With PBEsol, we obtain for the band of the O-H stretch of hydrogen-bonded OH bonded to Si (the lower in wavenumber of 2 such; one mode per cell) at the reacting site after the step Si-O-H* + HfCl4 → Si-O-HfCl3* + HCl (earlier: SiCl4 binds at O-H and loses Cl as HCl, then H2O replaces the grafted group's Cl with OH, releasing HCl (three times)) on low-cristobalite SiO$_2$(101) (single-silanol coverage: 4.9 nm⁻²) (1.6 nm² per periodic cell) (remark: not checked against measurements; the product may have lower forms) an out-of-plane IR intensity per cell of 23 km/mol.